Simulation summary

Compound; Space group; Functional; Debye temperature derived from elastic moduli [K]
MoWC; #160; r2SCAN; 467.1